Simulation summary

| compound | symmetry | case | method | result | experimental value |
|---|---|---|---|---|---|
| chalcopyrite InGaP₂ | - | - | HSE06 | calculated electronic band gap 2.0 eV | InGaP2 (phase not stated): band gap 1.83 eV (p-type layer in tandem cell) |
| GaAlP₂ | C2/m | pressurized to 2 GPa | r2SCAN | atomic volume 20 Å³ per atom | - |